First-principles data

- BiScO3 (Pm-3m), at 5 GPa: r2SCAN H − H(R3c) 337.0 meV per atom